Computed values

crystal & symmetry & case & method & remark & result \\
\hline
amorphous In-W-Zn oxide (In:W:Zn = 3:1:2) & - & - & r2SCAN & a learned potential made the glass; not checked against measurements & share of O atoms with coordination number 1 0 %; share of O atoms with coordination number 2 16 %; share of O atoms with coordination number 3 45 %; share of O atoms with coordination number 4 39 %; share of O atoms with coordination number 5 0 % \\
bare Rh(111) & - & C atom (bonded to H, O and 2 C) of intact adsorbed AlMe2(OiPr), coverage 1.01 per nm² & r2SCAN on r2SCAN+rVV10 geometries & partly dissociated, with a bond stretched by over 18%; at best metastable, as a reacted form is lower & Bader charge of C (ground state) 0.52 e; Bader charge of C (with the core hole, counting its charge) -0.57 e; adsorbate's gain of Bader electrons with the core hole (which overstates the charge transfer) 0.48 \\
hydroxylated monoclinic HfO2(001), with 7.6 bridging OH per nm² & - & C atom (in C2H3O2; bonded to 2 O and C) of reacted acetic acid (split into C2H3O2 (on Hf) and H (on O)), coverage 0.95 per nm² & r2SCAN+rVV10 & other products may be lower & shortest bond length C-O 1.25 Å; longest bond length C-O 1.28 Å; bond length C-C 1.50 Å; height above the adsorbate-free surface's top heavy atom 1.8 Å \\
fourth transition state in the aqueous cleavage of the Si-N bond of Si(NHSiH3)F2-NHSiH3 (a cluster model of silicon nitride) by HF2⁻ & - & 3 further explicit waters, etchant at 1 mol/L, associative path; at this point: Si-N breaks & ωB97M-V/SMD//B3LYP-D4 & - & Si-N Wiberg bond order (bond to the leaving group) 0.07; intrinsic atomic orbital charge on the central Si 1.98 e; intrinsic atomic orbital charge on the leaving N -1.00 e \\
gas-phase reaction CH3CHCO → CH3CH + CO & - & - & PBE0-D3(BJ) & not checked against measurements & reaction enthalpy at 298 K 328.7 kJ/mol; reaction entropy at 298 K and 1 bar 162 J/(mol K) \\
α-cristobalite SiO2(101) with 4.9 NH2 per nm² & - & band of the Si-N stretch of NH2 bonded to Si (mixed with the motion of the slab's own bonds; rock of NH2 bonded to Si; 2 modes per cell) at the reacting site before the step N-H* + HfCl4 → N-HfCl3* + HCl, 1.6 nm² cell & r2SCAN+rVV10 & one of several forms of this termination & mean length of the stretching bonds 1.707 Å; Cartesian force constant between the bond's two atoms (along the bond) 22.6 eV/Å²; share of the named motion in the band 50 % \\
clean W(110) & - & reaction Hf(MeCp)2Me(OMe) → C14H19HfO* + H* (by C-H scission; Hf(MeCp)2Me(OMe) = methoxo(methyl)bis(methylcyclopentadienyl)hafnium) at a full inhibitor layer of acetic acid (bound by AcOH → C2H3O2* + ½ H2; 7.4 per nm²), less one molecule per cell,, 1.48 nm² cell & r2SCAN+rVV10 & not checked against measurements; a product has no bond to the surface, and might desorb & reaction energy (from the separated reactants to the adsorbed products) 0.69 eV \\
the aqueous cleavage of the Si-O bond of SiF3-OAs(OH)2 (a cluster model of arsenic-doped oxide) by acid hydrolysis with H3O⁺ & - & 3 further explicit waters, etchant at 1 mol/L, associative path & r2SCAN-D4/SMD//B3LYP-D4 & this method missed its lab check; probably too high, as the hydronium must stay beside the bond & Gibbs energy of the reactant complex relative to the separated reactants (25 °C) 30.8 kJ/mol; Gibbs energy of the first transition state relative to the separated reactants (Si-O forms, 25 °C) 41.4 kJ/mol; Gibbs energy of the first intermediate relative to the separated reactants (adduct, 25 °C) 33.9 kJ/mol; Gibbs energy of the second transition state relative to the separated reactants (H transfer, 25 °C) 45.3 kJ/mol; Gibbs energy of the second intermediate relative to the separated reactants (adduct, 25 °C) 44.7 kJ/mol; Gibbs energy of the third intermediate relative to the separated reactants (adduct, 25 °C) 38.0 kJ/mol \\
the aqueous cleavage of the Si-H bond of Si(SiH3)(PH2)(OH)-H (a cluster model of silicon with phosphorus) by OH⁻ & - & 3 further explicit waters, etchant at 1 mol/L, associative path & ωB97M-V/C-PCM//B3LYP-D4 & this method missed its lab check & Gibbs energy barrier at 25 °C (largest rise from the reactants or any minimum reached first) 51.7 kJ/mol; log10 of the Eyring rate per bond in s⁻¹ (25 °C, 1 mol/L of etchant) 3.7 \\
gaseous RhO(OH)2 & - & name: dihydroxooxorhodium & binary-encounter-Bethe (BEB) theory on Hartree-Fock orbitals with an ωB97M-V threshold & not checked against measurements; Hartree-Fock's electronic state may differ from DFT's & electron-impact ionization rate coefficient (Maxwellian electrons, kT = 2 eV) 9.8e-17 m³/s; electron-impact ionization rate coefficient (Maxwellian electrons, kT = 3 eV) 9.7e-16 m³/s; electron-impact ionization rate coefficient (Maxwellian electrons, kT = 5 eV) 7.7e-15 m³/s; electron-impact ionization rate coefficient (Maxwellian electrons, kT = 10 eV) 4.8e-14 m³/s \\
single Al atom on freestanding 1H-phase TaS2 monolayer with two S vacancies on opposite faces at nearest sites & - & where it lands & rev-vdW-DF2 & the same calculation in r2SCAN+rVV10 missed its lab check & distance from the sheet's mid-plane 2.04 Å \\
amorphous Si3N4 with F and NH surface densities of 4.3 and 4.3 nm⁻², respectively & - & etch step (*N)2SiF2 + HF(g) + H2O(g) → (*N)SiF3 + *NH + H2O(g) (HF breaking the Si-N back bond, with H2O as the proton's relay; once the site has reacted with 1 HF), at the Si that starts bonded to F at 1.58, F at 1.58, N at 1.72 and N at 1.74 Å, whose 1.72 Å bond breaks, 1.16 nm² cell & HSE06-D3(BJ)//r2SCAN+rVV10 & not checked against measurements; one patch of a glass that a learned potential made; one site of one small amorphous model; the surface is metastable, as it has a lower form & co-adsorption energy of both molecules before reaction (negative if bound) -1.10 eV; reaction energy (from the separated reactants to the separated products, at the best site found) -1.37 eV \\
Ta & Im-3m, #229 & substitutional Cu (Ta site) at the 1/2⟨111⟩ dislocation of screw character, Burgers vector 1/2⟨111⟩, line along ⟨111⟩, one defect per 8.5 Å of line & r2SCAN on PBEsol geometries & this method missed its lab check & binding energy to the dislocation (positive if they attract) 0.27 eV \\
Mo(110) with one threefold-site O atom per two top-layer Mo atoms (2×1 periodicity) & - & Cl atom (in Cl3Ti; bonded to Ti) of the adsorbed product of the step TiCl4 → TiCl3* + Cl*, coverage 0.89 per nm² & RPBE ΔSCF on r2SCAN+rVV10 geometries & not checked against measurements; the product may have lower forms & core-level Cl 2p3/2 binding-energy shift (relative to Cl bonded to Ti in gaseous TiCl4, after adding the adsorbate-free surface's work function) -2.64 eV \\
WSi2 & I4/mmm, #139 & free-standing (110) slab, 1.36 nm thick,, 6 atomic layers, 300 K, current along [1-1-1] & RPBE on rescaled r2SCAN geometries & not checked against measurements & ballistic conductance per width (Fermi level shifted by -0.2 eV) 8.60 G₀/nm; ballistic conductance per width (Fermi level shifted by -0.1 eV) 8.33 G₀/nm; ballistic conductance per width (Fermi level shifted by +0.1 eV) 6.41 G₀/nm; ballistic conductance per width (Fermi level shifted by +0.2 eV) 6.67 G₀/nm \\
an isolated pair of neutral Cs and Tl atoms & - & lowest electronic state found, relative to the separate atoms & scalar-relativistic LDA & not checked against measurements; lacks spin-orbit coupling, which matters here & interaction energy (2 Å apart) 8.482 eV; interaction energy (2.2 Å apart) 3.936 eV; interaction energy (2.4 Å apart) 1.570 eV; interaction energy (2.6 Å apart) 0.357 eV; interaction energy (2.8 Å apart) -0.228 eV; interaction energy (3 Å apart) -0.464 eV \\